* indium gallium oxide (amorphous, 1 In per 2 Ga), O atom (neighbours Ga at 1.85 Å (which has 4 O), In at 2.09 Å (6 O), In at 2.14 Å (5 O)), defect-free, quenched sample 1, 1 eV broadening, energy scale calibrated to ZnO's measured peak: LAK with a full core hole on r2SCAN geometries (remark: such values missed their lab check; a learned potential made the glass) O K-edge onset energy (σ = 0.25 Mb) 532.12 eV, normalized first moment of the O K-edge XAS spectrum over 528–548 eV 538.41 eV, photon energy of the 1st of 2 absorption maxima at the oxygen K edge 533.6 eV, energy of the 2nd of 2 maxima in the oxygen K-edge X-ray absorption spectrum 536.9 eV
* amorphous In-Ga-Zn oxide (In:Ga:Zn = 2:1:1), O atom (neighbours In at 2.10 Å (which has 5 O), In at 2.12 Å (5 O), In at 2.25 Å (6 O), In at 2.41 Å (6 O)), defect-free, quenched sample 5, 1 eV broadening, energy scale calibrated to ZnO's measured peak: r2SCAN with half a core hole (remark: such values missed their lab check; a learned potential made the glass) O K-edge onset energy (σ = 0.25 Mb) 531.64 eV, normalized first moment of the O K-edge XAS spectrum over 528–548 eV 538.02 eV, photon energy of the 1st of 2 absorption maxima at the oxygen K edge 533.8 eV, energy of the 2nd of 2 maxima in the oxygen K-edge X-ray absorption spectrum 538.7 eV
* gallium zinc oxide (amorphous, 2 Ga per 1 Zn), O atom (neighbours Ga at 1.97 Å (which has 4 O), Zn at 1.97 Å (4 O), Zn at 2.10 Å (4 O), Zn at 2.11 Å (4 O); 3.89 Å from the defect) at an O vacancy (charge 0; the missing O was bonded to 3 Ga; nearest metals Ga at 1.6 Å, Ga at 1.7 Å, Zn at 3.4 Å, Zn at 3.4 Å and Ga at 3.5 Å), 1 eV broadening, energy scale calibrated to ZnO's measured peak: r2SCAN with half a core hole (remark: such values missed their lab check; a learned potential made the glass; includes a lasting rearrangement of the glass) O K-edge onset energy (σ = 0.25 Mb) 532.43 eV, normalized first moment of the O K-edge XAS spectrum over 528–548 eV 538.68 eV, photon energy of the 1st of 3 absorption maxima at the oxygen K edge 534.8 eV, energy of the 2nd of 3 maxima in the oxygen K-edge X-ray absorption spectrum 539.6 eV, energy position of peak 3 of 3 in the O K-edge absorption spectrum 545.3 eV
* indium gallium oxide (amorphous, 1 In per 5 Ga), O atom (neighbours Ga at 1.88 Å (which has 4 O), Ga at 1.90 Å (5 O), Ga at 1.91 Å (5 O)), defect-free, quenched sample 8, 1 eV broadening, energy scale calibrated to ZnO's measured peak: r2SCAN with half a core hole (remark: such values missed their lab check; a learned potential made the glass) O K-edge onset energy (σ = 0.25 Mb) 533.17 eV, normalized first moment of the O K-edge XAS spectrum over 528–548 eV 538.88 eV, photon energy of the 1st of 3 absorption maxima at the oxygen K edge 536.0 eV, energy of the 2nd of 3 maxima in the oxygen K-edge X-ray absorption spectrum 539.1 eV, energy position of peak 3 of 3 in the O K-edge absorption spectrum 541.0 eV
* amorphous InGaZnO4 of low density (5.24 g/cm³), random O atom, defect-free: r2SCAN with a full core hole (remark: such values missed their lab check; a learned potential made the glass) mean O K-edge onset energy of the 4 sites coordinated by 1 Ga and 2 Zn (at a cross section of 0.25 Mb, 1 eV broadening, aligned to the experimental ZnO peak) 532.20 eV, mean O K-edge onset energy of the 3 sites coordinated by 2 In and 1 Ga (at a cross section of 0.25 Mb, 1 eV broadening, aligned to the experimental ZnO peak) 531.84 eV, mean O K-edge onset energy of the 7 sites coordinated by 2 In and 2 Zn (at a cross section of 0.25 Mb, 1 eV broadening, aligned to the experimental ZnO peak) 531.87 eV, mean O K-edge onset energy of the 6 sites coordinated by 1 In and 2 Ga (at a cross section of 0.25 Mb, 1 eV broadening, aligned to the experimental ZnO peak) 532.26 eV, O K-edge XAS onset energy averaged over the 13 sites coordinated by 1 In, 1 Ga and 1 Zn (at a cross section of 0.25 Mb, broadened by 1 eV, aligned to the experimental ZnO peak) 531.86 eV, O K-edge XAS onset energy averaged over the 3 sites coordinated by 1 In, 1 Ga and 2 Zn (at a cross section of 0.25 Mb, broadened by 1 eV, aligned to the experimental ZnO peak) 532.15 eV
* gallium zinc oxide (amorphous, 5 Ga per 1 Zn), O atom (neighbours Ga at 1.90 Å (which has 4 O), Ga at 1.90 Å (5 O), Ga at 2.12 Å (5 O), Zn at 2.14 Å (4 O); 3.09 Å from the defect) at an O vacancy (charge +2; the missing O was bonded to 3 Ga and 1 Zn; nearest metals Ga at 2.1 Å, Ga at 2.3 Å, Ga at 2.8 Å, Zn at 2.9 Å and Ga at 3.1 Å), 1 eV broadening, energy scale calibrated to ZnO's measured peak: r2SCAN with a full core hole (remark: such values missed their lab check; a learned potential made the glass; includes a lasting rearrangement of the glass) O K-edge onset energy (σ = 0.25 Mb) 532.88 eV, normalized first moment of the O K-edge XAS spectrum over 528–548 eV 538.67 eV, photon energy of the 1st of 2 absorption maxima at the oxygen K edge 534.3 eV, energy of the 2nd of 2 maxima in the oxygen K-edge X-ray absorption spectrum 537.4 eV
* gallium zinc oxide (amorphous, 1 Ga per 5 Zn), mean spectrum of 8 random O atoms, defect-free, quenched sample 4, 1 eV broadening, energy scale calibrated to ZnO's measured peak: r2SCAN with half a core hole (remark: such values missed their lab check; a learned potential made the glass) O K-edge onset energy (σ = 0.25 Mb) 532.05 eV, normalized first moment of the O K-edge XAS spectrum over 528–548 eV 538.77 eV, energy of the sole O K-edge XANES peak 537.1 eV
* indium zinc oxide (amorphous, 2 In per 1 Zn), O atom (neighbours Zn at 1.96 Å (which has 4 O), In at 2.04 Å (5 O), In at 2.13 Å (6 O)), defect-free, quenched sample 6, 1 eV broadening, energy scale calibrated to ZnO's measured peak: LAK with a full core hole on r2SCAN geometries (remark: such values missed their lab check; a learned potential made the glass) O K-edge onset energy (σ = 0.25 Mb) 531.59 eV, normalized first moment of the O K-edge XAS spectrum over 528–548 eV 538.27 eV, photon energy of the 1st of 3 absorption maxima at the oxygen K edge 533.5 eV, energy of the 2nd of 3 maxima in the oxygen K-edge X-ray absorption spectrum 536.9 eV, energy position of peak 3 of 3 in the O K-edge absorption spectrum 546.0 eV